crystal; system; theory; remark; mean ICOHP in the starting surface of the silicon–carbon back bonds that remain intact, surface Si subsequently bonded to 1 added Cl [eV]; mean ICOHP of remaining silicon–carbon back bonds after the modification at surface Si attached to 1 added Cl [eV]
4H-SiC(0001), with one H on each top Si atom, after replacing 9.2 H per nm² by Cl; 0.98 nm² cell; r2SCAN+rVV10; "a rebuilt layer, which a real surface needn't reach; from a provisional projection; on the hexagonally stacked one of this polytype's two terraces"; -7.02; -7.09